Computed values

1. NaCd2GaSe4 (Pmn21): DFT-PBEsol effective mass of electrons 0.12 mₑ
2. Ni4Au (C2/m): PET-OMat-S (machine-learned potential) Voigt–Reuss–Hill shear modulus 64.29 GPa, isotropic Young's modulus in the Voigt–Reuss–Hill (VRH) scheme 172.7 GPa, polycrystalline Poisson's ratio ν (Hill average) 0.343, longitudinal wave speed c_L in a polycrystal 4.842 km/s, transverse sound velocity v_t of the polycrystalline aggregate 2.366 km/s, elastic-constant Debye temperature T_D 341.1 K
3. ZrSnO4 (Cmmm): HISS (remark: without LO-TO splitting) highest Γ-point phonon frequency 806 cm^-1
4. ordered Hf1.5Ti0.5Rh (P4/mmm): DFT-r2SCAN density of states within about 0.2 eV of the Fermi energy 0.858 states/eV per atom, free-carrier plasma energy averaged over all directions 4.012 eV, intraband plasma frequency ω_p (E ∥ ab) 4.524 eV, bare c-axis plasma frequency ω_p,c 2.710 eV, direction-averaged ρλ 12.08 10⁻¹⁶ Ω m², basal-plane ρλ 9.524 10⁻¹⁶ Ω m²
5. GaGe2SbSe5 (P3m1): DFT (LDA) (remark: doubtful: it includes the strain energy of another functional's geometry) ΔE_f -0.26 eV atom⁻¹
6. NbPO5 (P4/nmm), +1.6% biaxial strain in the (100) plane, other dimensions held: SevenNet-0+D3(BJ) (machine-learned potential) (remark: without LO-TO splitting) highest Γ-point phonon frequency 1082 cm^-1
7. BePbZn2S4 (I-42m): AK13 hole effective mass (harmonic mean over directions) 0.668 mₑ
8. Li3N (Pm-3m): SCAN calculated direct gap E_g,dir 1.991 eV
9. SnClI (C2/m): B1WC calculated bandgap energy 2.97 eV
10. Cr2MoSi (Ama2): DFT-HSE06 volume per atom 12.2 Å³/atom
11. HgMn3SeTe3 (P3m1): DFT-r2SCAN (remark: not the ground state) minimum optical phonon frequency ω_min at the Γ point (imaginary modes negative) 20.85 cm^-1
12. AgGeP (R3m): DFT-r2SCAN volume per atom 19.5 Å³/atom
13. Rb2CaCdF6 (Fm-3m): SevenNet-l3i5+D3(BJ) (machine-learned potential) minimum optical phonon frequency ω_min at the Γ point (imaginary modes negative) -62.80 cm^-1
14. CaY2F8 (C2/m): SevenNet-0 (machine-learned potential) bulk modulus B 60 GPa
15. ordered AlP0.4As0.6 (C2): SevenNet-0 (machine-learned potential) elastic-constant Debye temperature T_D 404.6 K
16. La3Al4Ge2 (P-62m): DFT-r2SCAN ΔE_f -0.64 eV atom⁻¹
17. BaSrNBr (R3m): vdW-DF2 (remark: doubtful) hole effective mass (harmonic mean over directions) 6.198 mₑ
18. Fr2HfF6 (P-3m1): HSE06+BSE binding energy of the first direct exciton 2.447 eV, E_opt (first bright exciton) 6.896 eV, refractive index at λ = 589 nm from the Bethe–Salpeter equation 1.632
19. Mg2YFe2 (I4/mmm): optB88-vdW density of states within about 0.2 eV of the Fermi energy 0.639 states/eV per atom, spin polarization near the Fermi level -22.46 %, largest local spin magnetic moment μ_spin 1.838 μ_B
20. Sr2IrPtN2 (Pmmm): DFT-HSE06 (remark: doubtful: it includes the strain energy of another functional's geometry) ΔE_f -0.62 eV atom⁻¹
21. AuAlSSe (I212121): SG4 effective mass of electrons 0.14 mₑ
22. Cd3Mg2SeTe4 (I-4m2): DFT-r2SCAN minimum optical phonon frequency ω_min at the Γ point (imaginary modes negative) 31.04 cm^-1, average high-frequency dielectric constant 6.272, mean long-wavelength refractive index 2.504
23. ScGaAlN3 (P3m1), -1.5% biaxial strain in the (0001) plane: TM volume per atom 9.5 Å³/atom
24. ordered AlP0.8Sb0.2 (R3m): DFT-r2SCAN minimum optical phonon frequency ω_min at the Γ point (imaginary modes negative) 53.39 cm^-1, Tr(κ_L)/3 at 300 K 36.41 W/(m·K), κ_L (⊥ c, 300 K) 48.37 W/(m·K), κ_l,avg (300 K, no isotope scattering) 36.71 W/(m·K)